At the PBE0-D3(BJ) level, the gas-phase reaction Si(NEt2)(OMe)3 → Si(OMe)3 + NEt2 (remark: not checked against measurements) shows an enthalpy of bond dissociation at 298 K of 401.8 kJ mol⁻¹ and a reaction entropy change at 298 K, 1 bar of 204 J/(mol K).

According to r2SCAN-D4//PBE0-D3(BJ), the gas-phase reaction AlH2(NH2) → AlH2 + NH2 (remark: not checked against measurements) has an enthalpy of bond dissociation at 298 K of 435.1 kJ mol⁻¹.

According to r2SCAN-D4//PBE0-D3(BJ), the gas-phase reaction SiF3(Me-amd) → SiF2(Me-amd) + F (Me-amd: N,N'-dimethylacetamidinato) has an enthalpy of bond dissociation at 298 K of 654.4 kJ mol⁻¹.

At the PBE0-D3(BJ) level, the gas-phase reaction GeCl3(NCO) → GeCl3 + NCO (remark: not checked against measurements) shows an enthalpy of bond dissociation at 298 K of 369.9 kJ mol⁻¹ and a reaction entropy change at 298 K, 1 bar of 161 J/(mol K).

At the r2SCAN-D4//PBE0-D3(BJ) level, the gas-phase reaction Zn(acac)2(CO) → Zn(acac)2 + CO (acac: acetylacetonato) (remark: not checked against measurements; a ligand is only loosely held) shows an enthalpy of bond dissociation at 298 K of 6.9 kJ mol⁻¹.

At the r2SCAN-D4//PBE0-D3(BJ) level, the gas-phase reaction LaF3 → LaF2 + F (remark: not checked against measurements) shows an enthalpy of bond dissociation at 298 K of 647.8 kJ mol⁻¹.

According to PBE0-D3(BJ), the gas-phase reaction Rh(C5Me5)(chd) → Rh(C5Me5) + chd (chd: 1,3-cyclohexadiene) (remark: not checked against measurements) has an enthalpy of bond dissociation at 298 K of 342.1 kJ mol⁻¹ and a reaction entropy change at 298 K, 1 bar of 201 J/(mol K).

According to ωB97M-V//PBE0-D3(BJ), the gas-phase reaction MgCp2(NH2Me) → MgCp2 + MeNH2 (remark: not checked against measurements) has an enthalpy of bond dissociation at 298 K of 45.5 kJ mol⁻¹, a reaction Gibbs energy, ΔrG, at T = 298 K and p = 1 bar of 4 kJ mol⁻¹, a reaction Gibbs energy, ΔrG, at T = 500 K and p = 1 bar of -25 kJ mol⁻¹ and a reaction Gibbs energy, ΔrG, at T = 700 K and p = 1 bar of -55 kJ mol⁻¹.

At the ωB97M-V//PBE0-D3(BJ) level, the gas-phase reaction WMeCl5 → WCl5 + Me (remark: spin-orbit coupling is treated only roughly) shows an enthalpy of bond dissociation at 298 K of 84.8 kJ mol⁻¹, a reaction Gibbs energy, ΔrG, at T = 298 K and p = 1 bar of 39 kJ mol⁻¹, a reaction Gibbs energy, ΔrG, at T = 500 K and p = 1 bar of 8 kJ mol⁻¹ and a reaction Gibbs energy, ΔrG, at T = 700 K and p = 1 bar of -22 kJ mol⁻¹.

At the CCSD(T)//PBE0-D3(BJ) level, the gas-phase reaction MoCpH(CO)3 → MoCp(CO)3 + H (remark: not checked against measurements) shows an enthalpy of bond dissociation at 298 K of 286.8 kJ mol⁻¹.

At the ωB97M(2)//PBE0-D3(BJ) level, the gas-phase reaction TaCl3(OiPr)2 → TaCl2(OiPr)2 + Cl shows an enthalpy of bond dissociation at 298 K of 411.1 kJ mol⁻¹.

At the ωB97M-V//PBE0-D3(BJ) level, the gas-phase reaction In(NH2) → In + NH2 (remark: not checked against measurements; spin-orbit coupling is treated only roughly) shows an enthalpy of bond dissociation at 298 K of 298.5 kJ mol⁻¹, a reaction Gibbs energy, ΔrG, at T = 298 K and p = 1 bar of 267 kJ mol⁻¹, a reaction Gibbs energy, ΔrG, at T = 500 K and p = 1 bar of 245 kJ mol⁻¹ and a reaction Gibbs energy, ΔrG, at T = 700 K and p = 1 bar of 224 kJ mol⁻¹.

According to ωB97M-V//PBE0-D3(BJ), the gas-phase reaction Ti(NMe2)3(OtBu) → Ti(NMe2)3 + OtBu (remark: not checked against measurements; unsure, as CCSD(T) disagrees) has an enthalpy of bond dissociation at 298 K of 435.1 kJ mol⁻¹, a reaction Gibbs energy, ΔrG, at T = 298 K and p = 1 bar of 383 kJ mol⁻¹, a reaction Gibbs energy, ΔrG, at T = 500 K and p = 1 bar of 344 kJ mol⁻¹ and a reaction Gibbs energy, ΔrG, at T = 700 K and p = 1 bar of 305 kJ mol⁻¹.

At the PBE0-D3(BJ) level, the gas-phase reaction SiH3(NHMe) → SiH3 + NHMe (remark: not checked against measurements) shows an enthalpy of bond dissociation at 298 K of 379.7 kJ mol⁻¹ and a reaction entropy change at 298 K, 1 bar of 156 J/(mol K).

According to CCSD(T)//PBE0-D3(BJ), the gas-phase reaction PEt → P + Et has an enthalpy of bond dissociation at 298 K of 244.9 kJ mol⁻¹.

According to ωB97M-V//PBE0-D3(BJ), the gas-phase reaction P(nPr)3 → P(nPr)2 + nPr has an enthalpy of bond dissociation at 298 K of 302.5 kJ mol⁻¹, a reaction Gibbs energy, ΔrG, at T = 298 K and p = 1 bar of 241 kJ mol⁻¹, a reaction Gibbs energy, ΔrG, at T = 500 K and p = 1 bar of 197 kJ mol⁻¹ and a reaction Gibbs energy, ΔrG, at T = 700 K and p = 1 bar of 154 kJ mol⁻¹.

According to CCSD(T)//PBE0-D3(BJ), the gas-phase reaction AlH2(OMe) → AlH2 + OMe (remark: not checked against measurements) has an enthalpy of bond dissociation at 298 K of 487.4 kJ mol⁻¹.

According to CCSD(T)//PBE0-D3(BJ), the gas-phase reaction Y(MeCp)3 → Y(MeCp)2 + MeCp (remark: not checked against measurements; the program warned about an electronic state) has an enthalpy of bond dissociation at 298 K of 397.0 kJ mol⁻¹.

At the r2SCAN-D4//PBE0-D3(BJ) level, the gas-phase reaction IrF5 → IrF4 + F (remark: not checked against measurements) shows an enthalpy of bond dissociation at 298 K of 199.7 kJ mol⁻¹.

According to PBE0-D3(BJ), the gas-phase reaction Ru(chd)(CO)3 → Ru(CO)3 + chd (chd: 1,3-cyclohexadiene) (remark: not checked against measurements) has an enthalpy of bond dissociation at 298 K of 269.0 kJ mol⁻¹ and a reaction entropy change at 298 K, 1 bar of 206 J/(mol K).

According to ωB97M-V//PBE0-D3(BJ), the gas-phase reaction WOF4(NH3) → WOF4 + NH3 (remark: this method missed its lab check) has an enthalpy of bond dissociation at 298 K of 104.1 kJ mol⁻¹, a reaction Gibbs energy, ΔrG, at T = 298 K and p = 1 bar of 62 kJ mol⁻¹, a reaction Gibbs energy, ΔrG, at T = 500 K and p = 1 bar of 32 kJ mol⁻¹ and a reaction Gibbs energy, ΔrG, at T = 700 K and p = 1 bar of 4 kJ mol⁻¹.

According to r2SCAN-D4//PBE0-D3(BJ), the gas-phase reaction As(NMe2)2 → As(NMe2) + NMe2 (remark: not checked against measurements; a ground state's spin is unsure) has an enthalpy of bond dissociation at 298 K of 218.6 kJ mol⁻¹.

At the ωB97M-V//PBE0-D3(BJ) level, the gas-phase reaction ZrCl4 → ZrCl3 + Cl (remark: not checked against measurements) shows an enthalpy of bond dissociation at 298 K of 473.1 kJ mol⁻¹, a reaction Gibbs energy, ΔrG, at T = 298 K and p = 1 bar of 430 kJ mol⁻¹, a reaction Gibbs energy, ΔrG, at T = 500 K and p = 1 bar of 401 kJ mol⁻¹ and a reaction Gibbs energy, ΔrG, at T = 700 K and p = 1 bar of 372 kJ mol⁻¹.

At the PBE0-D3(BJ) level, the gas-phase reaction ZrCl(OMe)3 → Zr(OMe)3 + Cl (remark: not checked against measurements) shows an enthalpy of bond dissociation at 298 K of 497.5 kJ mol⁻¹ and a reaction entropy change at 298 K, 1 bar of 151 J/(mol K).

At the PBE0-D3(BJ) level, the gas-phase reaction SiCl4(C2H4) → SiCl4 + C2H4 (remark: not checked against measurements; a ligand is only loosely held) shows an enthalpy of bond dissociation at 298 K of 5.0 kJ mol⁻¹ and a reaction entropy change at 298 K, 1 bar of 96 J/(mol K).

According to PBE0-D3(BJ), the gas-phase reaction Mg(CF3)2 → Mg(CF3) + CF3 (remark: not checked against measurements) has an enthalpy of bond dissociation at 298 K of 242.8 kJ mol⁻¹ and a reaction entropy change at 298 K, 1 bar of 161 J/(mol K).

At the PBE0-D3(BJ) level, the gas-phase reaction GeCl3(OPh) → GeCl3 + OPh (remark: not checked against measurements) shows an enthalpy of bond dissociation at 298 K of 263.2 kJ mol⁻¹ and a reaction entropy change at 298 K, 1 bar of 187 J/(mol K).

At the CCSD(T)//PBE0-D3(BJ) level, the gas-phase reaction BMe3(AsH3) → BMe3 + AsH3 (remark: a ligand is only loosely held) shows an enthalpy of bond dissociation at 298 K of 4.6 kJ mol⁻¹.

According to CCSD(T)//PBE0-D3(BJ), the gas-phase reaction P(vinyl)Cl2 → PCl2 + vinyl (remark: not checked against measurements) has an enthalpy of bond dissociation at 298 K of 326.8 kJ mol⁻¹.

According to PBE0-D3(BJ), the gas-phase reaction Rh(hfac)(cod) → Rh(cod) + hfac (cod: 1,5-cyclooctadiene, hfac: hexafluoroacetylacetonato) (remark: not checked against measurements) has an enthalpy of bond dissociation at 298 K of 451.9 kJ mol⁻¹ and a reaction entropy change at 298 K, 1 bar of 233 J/(mol K).

At the ωB97M-V//PBE0-D3(BJ) level, the gas-phase reaction ZnCl2(AsH3) → ZnCl2 + AsH3 (remark: not checked against measurements) shows an enthalpy of bond dissociation at 298 K of 26.1 kJ mol⁻¹, a reaction Gibbs energy, ΔrG, at T = 298 K and p = 1 bar of -3 kJ mol⁻¹, a reaction Gibbs energy, ΔrG, at T = 500 K and p = 1 bar of -24 kJ mol⁻¹ and a reaction Gibbs energy, ΔrG, at T = 700 K and p = 1 bar of -46 kJ mol⁻¹.

At the ωB97M-V//PBE0-D3(BJ) level, the gas-phase reaction Si(SiMe3)F3 → SiF3 + SiMe3 shows an enthalpy of bond dissociation at 298 K of 371.3 kJ mol⁻¹, a reaction Gibbs energy, ΔrG, at T = 298 K and p = 1 bar of 318 kJ mol⁻¹, a reaction Gibbs energy, ΔrG, at T = 500 K and p = 1 bar of 281 kJ mol⁻¹ and a reaction Gibbs energy, ΔrG, at T = 700 K and p = 1 bar of 243 kJ mol⁻¹.